Computed values

Ru2B3 [P63/mmc] (+1% biaxial strain in the (11-20) plane) was studied in PBEsol, where its DOS near EF (about ±0.2 eV) equals 0.209 states/eV per atom, its E_strain equals 3.898 meV/atom and its ⟨σ∥⟩ (tension positive) equals 6.851 GPa.
Al4N3P [Cm, No. 8] was studied in HSE06 (remark: doubtful: it includes the strain energy of another functional's geometry), where its E_form equals -1.05 eV per atom.
Within HSE12, β-acetonitrile (methyl cyanide) is found to have an average electron effective mass of 1.22 m0.
WGaP [C2] (+1.5% biaxial strain in the (001) plane) was studied in r2SCAN, where its cell parameter a equals 4.632 Å, its cell length b equals 9.001 Å, its c lattice constant equals 6.371 Å, its mass density equals 10.69 g/cm3, its average nearest-neighbor distance equals 2.481 Å and its smallest first-neighbour distance of phosphorus equals 2.427 Å.
Experimentally, unstrained GeO2 (rutile, P42/mnm) has a band gap of 4.68 eV. cristobalite-type germanium oxide [P41212, No. 92] (-0.8% uniaxial strain along [110]) was studied in LDA, where its calculated VBM–CBM gap equals 3.64 eV.
In the lab, Ca2SiO4 (I4/mmm) shows a = 3.564, c = 11.66 Å (K2NiF4 type, synthesized at 22-26 GPa, powder X-ray diffraction). In the lab, Ca2SiO4 (phase not stated) shows a density of 2.97 g/cm³ (293 K, approximate). Within HSE06, K2NiF4-type C2S is found to have a cell parameter a of 3.569 Å, a c lattice constant of 11.65 Å, a mass density of 3.854 g/cm3, an average nearest-neighbor distance of 1.943 Å, a smallest first-neighbour distance of silicon of 1.785 Å and a largest Si–ligand distance in the first coordination shell of 1.803 Å.
MgZnS2 [P-4m2, No. 115] (+1.5% biaxial strain in the (001) plane, other dimensions held) was studied in HSE06, where its minimum optical phonon frequency ω_min at the Γ point (imaginary modes negative) equals 115.2 1/cm.
Within HSE06, RaMn2Bi2 [I4/mmm, No. 139] (remark: not the ground state; doubtful: it includes the strain energy of another functional's geometry) is found to have an E_form of -0.41 eV per atom.
Within vdW-DF2, Gd2CN2O2 [P-3m1, No. 164] (-1.6% biaxial strain in the (0001) plane) is found to have a maximum local spin moment of 6.752 Bohr magnetons.
CuSnAs [R-3m, No. 166] was studied in rev-vdW-DF2, where its average volume per atom equals 21.1 Å^3/atom.
Rh8Fe [I4/mmm, No. 139] (at 4 GPa) was studied in PBEsol, where its DOS near EF (about ±0.2 eV) equals 1.222 states/eV per atom, its degree of spin polarisation around EF equals 16.89 % and its maximum local spin moment equals 2.405 Bohr magnetons.
Hf3ZrIn2C2 [P-3m1, No. 164] (P-3m1 order with 0% unlike pairs) was studied in PBEsol, where its average volume per atom equals 17.4 Å^3/atom.
Nb4ZrC4 [I4/m] was studied in PET-MAD-S 1.6 (machine-learned potential), where its minimum optical phonon frequency ω_min at the Γ point (imaginary modes negative) equals 160.3 1/cm.
Within PET-OMat-S (machine-learned potential), Co3PtNi2 [I41/amd, No. 141] is found to have an average volume per atom of 11.7 Å^3/atom.
V2Ni3 [Cmcm, No. 63] was studied in HSE03 (remark: doubtful), where its average volume per atom equals 11.7 Å^3/atom.
WMnFeGa [P4222, No. 93] was studied in r2SCAN, where its DOS near EF (about ±0.4 eV) equals 0.408 states/eV per atom and its energy difference ΔE with respect to the F-43m ordered configuration equals 74.99 meV/atom.
Within MACE-MPA-0 (machine-learned potential), MoRh3Al2 [P4/mmm, No. 123] (-0.75% uniaxial strain along [001]) is found to have an E_strain of 0.539 meV/atom and an applied uniaxial stress (σ > 0 for tension) of -1.655 GPa.
Within optB88-vdW, Mg5MnPt6 [Immm, No. 71] (remark: not the ground state) is found to have a calculated VBM–CBM gap of 0.00 eV.
MgPd3Cu2 [P-3m1, No. 164] (+4.5% biaxial strain in the (10-10) plane) was studied in r2SCAN, where its spectral reflectance at 589 nm equals 59.55 %, its index of refraction n for 589 nm light equals 2.340, its extinction coefficient κ (λ = 589 nm) equals 3.462 and its extinction coefficient κ (λ = 193 nm) equals 1.379.
CoCr2TiSe6 [R3] was studied in PBEsol, where its calculated VBM–CBM gap equals 0.00 eV.
CHN5O3 [Cc, No. 9] was studied in r2SCAN+D3(BJ) (remark: doubtful), where its average electron effective mass equals 8.45 m0.
WMo3Se8 [P-6m2] (-1% biaxial strain in the (0001) plane) was studied in HSE06+D3, where its calculated VBM–CBM gap equals 1.47 eV.
Within r2SCAN, Ti6PdSe2 [P-62m, No. 189] is found to have an E_form of -0.71 eV per atom.
Au5Zn4Ge [P4/mmm] was studied in PBEsol, where its average volume per atom equals 15.8 Å^3/atom.